{"compound": "Li2Ti7Nb6O30", "space_group": "P3", "system": "-4.5% uniaxial strain along [1-100]", "method": "r2SCAN meta-GGA", "remark": "doubtful", "mh* (harmonic average over directions) [m₀]": 2.611}
{"compound": "InGaSSe", "space_group": "Pmn21", "system": "+2% biaxial strain in the (001) plane", "method": "GLLB-SC", "remark": "doubtful", "mh* (harmonic average over directions) [m₀]": 0.563}
{"compound": "Cu3PS4", "space_group": "I-42m", "method": "r2SCAN meta-GGA", "mh* (harmonic average over directions) [m₀]": 0.494}
{"compound": "KCrTeO6", "space_group": "P312", "system": "under 5 GPa", "method": "r2SCAN meta-GGA", "mh* (harmonic average over directions) [m₀]": 2.269, "largest single-site spin moment (m_max) [μB]": 1.159}
{"compound": "Cs2MnF6", "space_group": "P-3m1", "system": "+2% biaxial strain in the (0001) plane", "method": "r2SCAN meta-GGA", "remark": "doubtful", "mh* (harmonic average over directions) [m₀]": 9.180}
{"compound": "La4InGa3O12", "space_group": "P-1", "method": "DFT-LDA", "mh* (harmonic average over directions) [m₀]": 2.308}
{"compound": "In4GaAs5", "space_group": "I-4", "method": "r2SCAN meta-GGA", "remark": "doubtful: the gap is so narrow that the bands may be inverted", "mh* (harmonic average over directions) [m₀]": 0.042}
{"compound": "C18H8Se4", "space_group": "P2_1/c", "system": "at the lattice parameters of C18H8S4", "method": "DFT-LDA", "mh* (harmonic average over directions) [m₀]": 1.098}
{"compound": "BeMgGe2P4", "space_group": "I-4", "method": "r2SCAN meta-GGA", "mh* (harmonic average over directions) [m₀]": 0.320}
{"compound": "SbGaO3", "space_group": "Cm", "method": "GGA-PBEsol", "remark": "doubtful", "mh* (harmonic average over directions) [m₀]": 1.321}
{"compound": "SrBiCuS2Se", "space_group": "Cmcm", "method": "r2SCAN meta-GGA", "remark": "doubtful", "mh* (harmonic average over directions) [m₀]": 1.925}
{"compound": "Cd4GeSiO8", "space_group": "P2/m", "system": "+1.6% (010) biaxial strain", "method": "DFT-LDA", "mh* (harmonic average over directions) [m₀]": 1.748}
{"compound": "ZnCdTe2", "space_group": "P-4m2", "system": "uniaxially strained by -1.5% along [110]", "method": "GGA-PBEsol", "mh* (harmonic average over directions) [m₀]": 0.161, "E(ε) − E(0) [meV atom⁻¹]": 0.736, "uniaxial stress (tension positive) [GPa]": -0.461}
{"compound": "P4SO7", "space_group": "P-1", "method": "r²SCAN+D3(BJ)", "remark": "doubtful", "mh* (harmonic average over directions) [m₀]": 2.033}
{"compound": "CsBr (cesium bromide)", "space_group": "Pm-3m", "system": "at the lattice parameters of TlBr", "method": "WC", "mh* (harmonic average over directions) [m₀]": 0.813}
{"compound": "ScBiS3", "space_group": "R3c", "system": "+2% biaxial strain in the (0001) plane", "method": "GGA-PBEsol", "remark": "doubtful: two programs disagree under PBEsol", "mh* (harmonic average over directions) [m₀]": 0.981}
{"compound": "SrTa2As2O11", "space_group": "Cm", "system": "on the lattice of SrTa2V2O11", "method": "r2SCAN meta-GGA", "remark": "doubtful", "mh* (harmonic average over directions) [m₀]": 4.502}
{"compound": "K5AgO2Se", "space_group": "P4/mmm", "method": "AK13", "remark": "doubtful", "mh* (harmonic average over directions) [m₀]": 3.454}
{"compound": "Ba2HFBr2", "space_group": "P-4m2", "method": "MS2", "mh* (harmonic average over directions) [m₀]": 1.929}
{"compound": "Al4SnSb2Se", "space_group": "I-42m", "system": "at the lattice parameters of Ga4SnSb2Se", "method": "r2SCAN meta-GGA", "mh* (harmonic average over directions) [m₀]": 0.294, "isotropic shear modulus μ (Hill approximation) [GPa]": 30.75, "isotropic Young's modulus in the Voigt–Reuss–Hill (VRH) scheme [GPa]": 78.06, "elastic modulus C11 [GPa]": 84.17, "elastic modulus C12 [GPa]": 43.82}
{"compound": "Zn7S3Se4", "space_group": "Imm2", "system": "-0.5% biaxial strain in the (001) plane", "method": "GGA-PBEsol", "mh* (harmonic average over directions) [m₀]": 0.301, "E(ε) − E(0) [meV atom⁻¹]": 0.347, "average of the two in-plane principal stresses (tension taken as positive) [GPa]": -0.429}
{"compound": "TlSeS", "space_group": "P2_1/c", "method": "r2SCAN meta-GGA", "mh* (harmonic average over directions) [m₀]": 0.466}
{"compound": "AgAuGa2O4", "space_group": "C2", "method": "MGGAC", "mh* (harmonic average over directions) [m₀]": 0.985}
{"compound": "C5H10CdN4O4S2", "space_group": "P2_12_12_1", "system": "under 4 GPa", "method": "PBEsol+D3(BJ)", "remark": "doubtful", "mh* (harmonic average over directions) [m₀]": 2.931}
{"compound": "Zn3STe2", "space_group": "P3m1", "method": "AK13", "mh* (harmonic average over directions) [m₀]": 0.420}
{"compound": "Pb4CdS3Se2", "space_group": "I4mm", "method": "r2SCAN meta-GGA", "mh* (harmonic average over directions) [m₀]": 0.245}
{"compound": "Ba3SrPd4Te4", "space_group": "C2", "system": "+0.75% (010) biaxial strain", "method": "r2SCAN meta-GGA", "mh* (harmonic average over directions) [m₀]": 0.218, "E(ε) − E(0) [meV atom⁻¹]": 0.819, "average of the two in-plane principal stresses (tension taken as positive) [GPa]": 0.652}
{"compound": "BaAl2Hf2O8", "space_group": "P-3", "system": "at the lattice parameters of BaAl2Ti2O8", "method": "LAK", "mh* (harmonic average over directions) [m₀]": 4.220}
{"compound": "BaPb2Te3", "space_group": "P-3m1", "system": "+0.5% (0001) biaxial strain", "method": "DFT-LDA", "mh* (harmonic average over directions) [m₀]": 0.311, "median of the optical transition energies [eV]": 2.702}
{"compound": "delafossite LaCuO2", "space_group": "R-3m", "system": "-1.6% biaxial strain in the (10-10) plane", "method": "HSE06 hybrid DFT", "remark": "doubtful", "mh* (harmonic average over directions) [m₀]": 2.757}
{"compound": "CsSr2BiO5", "space_group": "Immm", "method": "GGA-PBEsol", "remark": "doubtful", "mh* (harmonic average over directions) [m₀]": 1.754}
{"compound": "Ca4N2BrI", "space_group": "R-3m", "method": "r²SCAN+rVV10", "mh* (harmonic average over directions) [m₀]": 0.833}